| crystal | system | functional | remark | Bader charge averaged over the cations in cation plane 1 [e] | Bader charge averaged over the cations in cation plane 2 [e] | Bader charge averaged over the cations in cation plane 3 [e] | Bader charge averaged over the cations in cation plane 4 [e] | Bader charge averaged over the cations in cation plane 5 [e] | Bader charge averaged over the cations in cation plane 6 [e] |
|---|---|---|---|---|---|---|---|---|---|
| a shorted capacitor of polar (Pca21) Hf0.5Zr0.5O2 (111) between Ru(0001) electrodes | 6 cation planes thick, ordered alloy, hcp Ru strained to fit the film, abrupt single-domain model, polarization counted from cubic fluorite, with Hf in place of all the outermost cations at its top interface, polarized away from the top interface, planes counted from the interface that the polarization points away from | r2SCAN+rVV10 | not checked against measurements | 2.57 | 2.67 | 2.67 | 2.67 | 2.67 | 2.52 |
| metal-ferroelectric-metal stack of (001)-oriented P4mm BaTiO3 and Pt(001) electrodes at zero bias | 17 cation planes thick, ending in BaO, fcc Pt strained to fit the film, abrupt single-domain model, with Pb in place of all the outermost cations at its top interface, polarized toward the top interface, planes counted from the interface that the polarization points away from | r2SCAN+rVV10 | not checked against measurements | 1.50 | 2.27 | 1.56 | 2.29 | 1.56 | 2.29 |
| shorted metal-ferroelectric-metal structure of Pca2_1 Hf0.5Zr0.5O2(001) with Mo(110) as top and bottom electrodes | 8 cation planes thick, ordered alloy, bcc Mo strained to fit the film, abrupt single-domain model, polarization counted from cubic fluorite, with Pt in place of the metal of the electrode's first plane at its top interface, polarized toward the top interface, planes counted from the interface that the polarization points away from | r2SCAN+rVV10 | not checked against measurements; an electrode reconstructed | 2.47 | 2.67 | 2.67 | 2.67 | 2.67 | 2.67 |
| metal-ferroelectric-metal stack of (001)-oriented P4mm PbZr0.5Ti0.5O3 and Pt(001) electrodes at zero bias | 16 cation planes thick, ending in (Zr,Ti)O2 below and PbO above, ordered alloy, fcc Pt strained to fit the film, abrupt single-domain model, polarized away from the top interface, planes counted from the interface that the polarization points away from | r2SCAN+rVV10 | not checked against measurements | 1.39 | 2.45 | 1.40 | 2.46 | 1.40 | 2.46 |